Calculated properties

Calculations on interstitial H in BaGaSnH [P3m1] with r2SCAN with HSE06 band edges (remark: further charges may be stable) yield an E(+1/-1) - E_VBM of 0.74 eV and an E_CBM - E(+1/-1) of 0.08 eV.

Calculations on the v_{Ti} defect in BaSr3Ti4O12 [I4mm] with r2SCAN with HSE06 band edges (remark: further charges may be stable; By its imaginary polar vibration the perfect crystal would distort at 0 K, and these numbers are for the undistorted form) yield an E(+2/+1) - E_VBM of 0.65 eV, an E_CBM - E(+2/+1) of 2.69 eV, an E(+1/-4) - E_VBM of 1.06 eV and an E_CBM - E(+1/-4) of 2.28 eV.

Calculations on the Al_{Zn} defect in SrZn2O3 [Immm] with HSE yield an E(+1/0) - E_VBM of 2.97 eV and an E_CBM - E(+1/0) of 0.01 eV.

With r²SCAN, we obtain for a nearest-neighbor Ga_{Al}–Ga_{Al} pair in theta-Al2O3 (remark: some electrons of Ga_Al–Ga_Al(-2) may be the host's own; the host may rearrange around Ga_Al–Ga_Al(-2)) an E(0/-2) - E_VBM of 5.65 eV.

With r2SCAN with HSE06 band edges, we obtain for the Zr_{Lu} defect in Lu3ScO6 [R-3] an E(+1/0) - E_VBM of 5.02 eV, an E_CBM - E(+1/0) of 0.93 eV, an E(-1/-2) - E_VBM of 5.85 eV and an E_CBM - E(-1/-2) of 0.10 eV.

With HSE, we obtain for the N_{S} defect in Hf2N2S [P-3m1] an E(0/-1) - E_VBM of 0.01 eV and an E_CBM - E(0/-1) of 1.75 eV.

Calculations on Al vacancy in alpha-AlF3 [R-3c] with HSE (remark: further charges may be stable) yield an E(+2/+1) - E_VBM of 0.96 eV, an E_CBM - E(+2/+1) of 9.56 eV, an E(+1/0) - E_VBM of 1.69 eV, an E_CBM - E(+1/0) of 8.83 eV, an E(0/-1) - E_VBM of 2.90 eV and an E_CBM - E(0/-1) of 7.62 eV.

Calculations on the C_{As} defect in Sr3AlAs3 [Cmce] (site 8f at 0 0.21 0.4) with HSE yield an E(+2/+1) - E_VBM of 0.08 eV, an E_CBM - E(+2/+1) of 1.50 eV, an E(+1/0) - E_VBM of 0.17 eV, an E_CBM - E(+1/0) of 1.42 eV, an E(0/-1) - E_VBM of 0.43 eV and an E_CBM - E(0/-1) of 1.15 eV.

With PBE0, we obtain for a nearest-neighbor v_{Ca}–H_{i} pair in CaF2 [Fm-3m] (remark: v_Ca–H_i(-3) may not be converged) an E(-1/-3) - E_VBM of 7.90 eV.

With r2SCAN+rVV10 with HSE06 band edges, we obtain for interstitial H in CuP10 [P-1] an E(+1/-1) - E_VBM of 1.10 eV and an E_CBM - E(+1/-1) of 0.57 eV.

With r2SCAN+rVV10 with HSE06 band edges, we obtain for the Li_{Cd} defect in ordered CdTe0.25Se0.75 [P-43m] (remark: further charges may be stable) an E(0/-1) - E_VBM of 0.20 eV and an E_CBM - E(0/-1) of 1.20 eV.

With HSE, we obtain for interstitial I in HfI4 [C2/c] an E(+1/-1) - E_VBM of 1.46 eV and an E_CBM - E(+1/-1) of 1.40 eV.

With r²SCAN, we obtain for a nearest-neighbor Ge_{Zr}–Ge_{Zr} pair in baddeleyite (ZrO2) an E(+1/0) - E_VBM of 0.18 eV, an E(0/-2) - E_VBM of 3.00 eV and an E(-2/-4) - E_VBM of 3.45 eV.

Calculations on the Zn_{Ga} defect in alpha-GaF3 with DD-RSH-CAM (remark: further charges may be stable) yield an E(0/-1) - E_VBM of 4.01 eV and an E_CBM - E(0/-1) of 8.07 eV.

Calculations on the Sn_{Zn} defect in Zn2Sn2AsP3 [C2] with HSE (remark: further charges may be stable) yield an E(+2/0) - E_VBM of 1.29 eV and an E_CBM - E(+2/0) of 0.11 eV.

With HSE, we obtain for the Te_{As} defect in Sr3As4 [Fdd2] (site 16b at 0.09 0.33 0.48) an E(+1/0) - E_VBM of 0.58 eV, an E_CBM - E(+1/0) of 0.56 eV, an E(0/-1) - E_VBM of 0.81 eV and an E_CBM - E(0/-1) of 0.34 eV.